DFT results

We ran PBEsol+DMFT on NiAs-type TiSe and found that its maximum dynamically screened moment of a d shell in the paramagnetic state is 0.246 μB, its largest instantaneous d-shell moment m<sub>inst</sub> is 1.667 μB and its quasiparticle mass enhancement is 1.353.
We ran PBEsol+DMFT on YNi2B2C in I4/mmm and found that its maximum dynamically screened moment of a d shell in the paramagnetic state is 0.050 μB, its largest instantaneous d-shell moment m<sub>inst</sub> is 1.044 μB and its quasiparticle mass enhancement is 1.171.
We ran PBEsol+DMFT on Sn<sub>2</sub>Mn<sub>4</sub>Mg<sub>4</sub>SiGe in Imm2, #44 and found that its maximum dynamically screened moment of a d shell in the paramagnetic state is 3.169 μB and its largest instantaneous d-shell moment m<sub>inst</sub> is 3.394 μB.
When RuMn<sub>5</sub> in Cmmm, #65 is calculated with PBEsol+DMFT, the maximum dynamically screened moment of a d shell in the paramagnetic state is 1.015 μB, the largest instantaneous d-shell moment m<sub>inst</sub> is 2.307 μB and the quasiparticle mass enhancement is 2.228.
When TiPtPdZn in I-4m2 (on the lattice of ScPtPdZn) is calculated with PBEsol+DMFT, the maximum dynamically screened moment of a d shell in the paramagnetic state is 0.197 μB, the largest instantaneous d-shell moment m<sub>inst</sub> is 1.615 μB and the quasiparticle mass enhancement is 1.149.
When NiSiO3 in R-3 is calculated with PBEsol+DMFT, the maximum dynamically screened moment of a d shell in the paramagnetic state is 1.884 μB and the largest instantaneous d-shell moment m<sub>inst</sub> is 1.914 μB.
We ran PBEsol+DMFT on Cu2AgVTe4 in P-42m and found that its maximum dynamically screened moment of a d shell in the paramagnetic state is 0.067 μB and its largest instantaneous d-shell moment m<sub>inst</sub> is 1.880 μB.
When Ni<sub>2</sub>ZnCa<sub>2</sub> in Immm, #71 (biaxial ε<sub>∥</sub> = -0.8%, (100) plane) is calculated with PBEsol+DMFT, the maximum dynamically screened moment of a d shell in the paramagnetic state is 0.048 μB, the largest instantaneous d-shell moment m<sub>inst</sub> is 0.880 μB and the quasiparticle mass enhancement is 1.160.
When AlNb<sub>5</sub> in Cmmm, #65 is calculated with PBEsol+DMFT, the maximum dynamically screened moment of a d shell in the paramagnetic state is 0.137 μB, the largest instantaneous d-shell moment m<sub>inst</sub> is 1.754 μB and the quasiparticle mass enhancement is 1.110.
When NbLi<sub>2</sub>PO<sub>6</sub> in R-3, #148 is calculated with PBEsol+DMFT, the maximum dynamically screened moment of a d shell in the paramagnetic state is 0.000 μB and the largest instantaneous d-shell moment m<sub>inst</sub> is 1.398 μB.
When V4TiO8 in C2/m is calculated with PBEsol+DMFT (remark: not the ground state), the maximum dynamically screened moment of a d shell in the paramagnetic state is 1.924 μB and the largest instantaneous d-shell moment m<sub>inst</sub> is 2.152 μB.
When Heusler GaMnCo<sub>2</sub> in Fm-3m, #225 ((111) plane strained biaxially by +2%, remaining dimensions unchanged) is calculated with PBEsol+DMFT, the maximum dynamically screened moment of a d shell in the paramagnetic state is 3.380 μB and the largest instantaneous d-shell moment m<sub>inst</sub> is 3.575 μB.
When VCu<sub>3</sub>S<sub>3</sub>Se in R3m, #160 is calculated with PBEsol+DMFT, the maximum dynamically screened moment of a d shell in the paramagnetic state is 0.036 μB and the largest instantaneous d-shell moment m<sub>inst</sub> is 1.718 μB.
We ran PBEsol+DMFT on CaRu3B2 in P6/mmm and found that its maximum dynamically screened moment of a d shell in the paramagnetic state is 0.248 μB, its largest instantaneous d-shell moment m<sub>inst</sub> is 1.502 μB and its quasiparticle mass enhancement is 1.331.
We ran PBEsol+DMFT on VW<sub>3</sub>CN in Imm2, #44 (biaxial ε<sub>∥</sub> = +1.5%, (010) plane) and found that its maximum dynamically screened moment of a d shell in the paramagnetic state is 0.158 μB, its largest instantaneous d-shell moment m<sub>inst</sub> is 1.805 μB and its quasiparticle mass enhancement is 1.123.
We ran PBEsol+DMFT on HfTiBS in P63mc and found that its maximum dynamically screened moment of a d shell in the paramagnetic state is 0.096 μB, its largest instantaneous d-shell moment m<sub>inst</sub> is 1.544 μB and its quasiparticle mass enhancement is 1.077.
We ran PBEsol+DMFT on CrN in P6<sub>3</sub>mc, #186 and found that its maximum dynamically screened moment of a d shell in the paramagnetic state is 0.295 μB, its largest instantaneous d-shell moment m<sub>inst</sub> is 1.869 μB and its quasiparticle mass enhancement is 1.411.
When VWC<sub>2</sub> in R-3m, #166 is calculated with PBEsol+DMFT, the maximum dynamically screened moment of a d shell in the paramagnetic state is 0.200 μB, the largest instantaneous d-shell moment m<sub>inst</sub> is 1.764 μB and the quasiparticle mass enhancement is 1.160.
When NbTaP<sub>2</sub> in Pmm2, #25 (biaxial ε<sub>∥</sub> = -0.75%, (010) plane) is calculated with PBEsol+DMFT, the maximum dynamically screened moment of a d shell in the paramagnetic state is 0.051 μB, the largest instantaneous d-shell moment m<sub>inst</sub> is 1.714 μB and the quasiparticle mass enhancement is 1.042.
When Pt<sub>3</sub>Fe<sub>2</sub>Mn in P2/m, #10 is calculated with PBEsol+DMFT (remark: not the ground state), the maximum dynamically screened moment of a d shell in the paramagnetic state is 3.744 μB and the largest instantaneous d-shell moment m<sub>inst</sub> is 3.880 μB.
We ran PBEsol+DMFT on AlRu in P4/mmm and found that its maximum dynamically screened moment of a d shell in the paramagnetic state is 0.135 μB, its largest instantaneous d-shell moment m<sub>inst</sub> is 1.408 μB and its quasiparticle mass enhancement is 1.210.
When Sc2CuO4 in P4/ncc is calculated with PBEsol+DMFT (remark: not the ground state), the maximum dynamically screened moment of a d shell in the paramagnetic state is 0.762 μB and the largest instantaneous d-shell moment m<sub>inst</sub> is 0.912 μB.
We ran PBEsol+DMFT on ZrNi4Ag in F-43m (-1.2% biaxial strain in the (001) plane) and found that its maximum dynamically screened moment of a d shell in the paramagnetic state is 0.102 μB, its largest instantaneous d-shell moment m<sub>inst</sub> is 1.013 μB and its quasiparticle mass enhancement is 1.539.
We ran PBEsol+DMFT on Nb<sub>3</sub>Te<sub>4</sub> in P6<sub>3</sub>/m, #176 and found that its maximum dynamically screened moment of a d shell in the paramagnetic state is 0.138 μB, its largest instantaneous d-shell moment m<sub>inst</sub> is 1.728 μB and its quasiparticle mass enhancement is 1.117.
When cubic Laves phase Cr<sub>2</sub>Ta is calculated with PBEsol+DMFT, the maximum dynamically screened moment of a d shell in the paramagnetic state is 0.213 μB, the largest instantaneous d-shell moment m<sub>inst</sub> is 1.973 μB and the quasiparticle mass enhancement is 1.219.
We ran PBEsol+DMFT on Pt3Ni2Au in P4/mmm (at 7.5 GPa) and found that its maximum dynamically screened moment of a d shell in the paramagnetic state is 0.333 μB, its largest instantaneous d-shell moment m<sub>inst</sub> is 1.057 μB and its quasiparticle mass enhancement is 1.502.
We ran PBEsol+DMFT on PtRhFeV in Pmmm, #47 (+0.5% uniaxial deformation along [001]) and found that its maximum dynamically screened moment of a d shell in the paramagnetic state is 1.706 μB, its largest instantaneous d-shell moment m<sub>inst</sub> is 2.372 μB and its quasiparticle mass enhancement is 2.781.
We ran PBEsol+DMFT on VTa<sub>2</sub> in I4/mmm, #139 and found that its maximum dynamically screened moment of a d shell in the paramagnetic state is 0.429 μB, its largest instantaneous d-shell moment m<sub>inst</sub> is 1.880 μB and its quasiparticle mass enhancement is 1.202.
When NiAs-type TiS (-2.4% uniaxial deformation along [1-100]) is calculated with PBEsol+DMFT, the maximum dynamically screened moment of a d shell in the paramagnetic state is 0.159 μB, the largest instantaneous d-shell moment m<sub>inst</sub> is 1.617 μB and the quasiparticle mass enhancement is 1.260.
When In<sub>3</sub>RhIr<sub>2</sub>Mg<sub>3</sub> in P-62m, #189 is calculated with PBEsol+DMFT, the maximum dynamically screened moment of a d shell in the paramagnetic state is 0.027 μB, the largest instantaneous d-shell moment m<sub>inst</sub> is 0.978 μB and the quasiparticle mass enhancement is 1.009.
When InNi<sub>2</sub>Ti<sub>2</sub>Sb in I-42d, #122 is calculated with PBEsol+DMFT, the maximum dynamically screened moment of a d shell in the paramagnetic state is 0.013 μB and the largest instantaneous d-shell moment m<sub>inst</sub> is 1.639 μB.
We ran PBEsol+DMFT on Co2FeAl in Fm-3m (+1.5% uniaxial strain along [111], other dimensions held) and found that its maximum dynamically screened moment of a d shell in the paramagnetic state is 2.582 μB and its largest instantaneous d-shell moment m<sub>inst</sub> is 2.789 μB.